Simulation summary

| compound | symmetry | method | result |
|---|---|---|---|
| Rb2CaZnAs2 | Ibam | r2SCAN+rVV10 | average net Bader charge per Rb atom 0.72 e; average net Bader charge per Ca atom 1.34 e; average net Bader charge per Zn atom 0.45 e; average net Bader charge per As atom -1.62 e |
| P2RbSe7Zr | C2, monoclinic | r2SCAN+rVV10 | average net Bader charge per Rb atom 0.86 e; average net Bader charge per Zr atom 1.92 e; average net Bader charge per P atom 0.49 e; average net Bader charge per Se atom -0.54 e |
| MgFe4P12O36 | P1 | r2SCAN+U | average net Bader charge per Mg atom 1.78 e; average net Bader charge per Fe atom 1.87 e; average net Bader charge per P atom 3.89 e; average net Bader charge per O atom -1.55 e |
| IrRhW2 | Pmmm, orthorhombic | DFT (r2SCAN) | average net Bader charge per W atom 0.80 e; average net Bader charge per Rh atom -0.64 e; average net Bader charge per Ir atom -0.97 e |
| MoN6Th3 | Cmc21, orthorhombic | DFT (r2SCAN) | average net Bader charge per Th atom 2.50 e; average net Bader charge per Mo atom 2.14 e; average net Bader charge per N atom -1.61 e |
| Sr3Ca4Bi4 | Immm | r2SCAN+rVV10 | average net Bader charge per Sr atom 1.33 e; average net Bader charge per Ca atom 1.27 e; average net Bader charge per Bi atom -2.26 e |
| AgBaGa2Sn | Imm2, orthorhombic | DFT (r2SCAN) | average net Bader charge per Ba atom 1.26 e; average net Bader charge per Ag atom -0.59 e; average net Bader charge per Ga atom -0.22 e; average net Bader charge per Sn atom -0.22 e |
| AsCl5Sr4 | C2/m, monoclinic | r2SCAN+rVV10 | average net Bader charge per Sr atom 1.55 e; average net Bader charge per As atom -2.00 e; average net Bader charge per Cl atom -0.84 e |